Computed values

Experiment gives FePd3 (Pm-3m) an ordered moment of 2.73 μB (Cu3Au type, for Fe, 300 K, neutron diffraction and magnetization). Within r2SCAN meta-GGA, L12 FePd3 in Pm-3m is found to have a D(E) averaged from about 0.4 eV below to about 0.4 eV above EF of 0.705 states/eV per atom, a spin polarisation in the vicinity of the Fermi level of -46.14 %, a largest on-site spin moment of 3.578 μ_B and a μ_orb of the most magnetic element of 0.056 μ_B.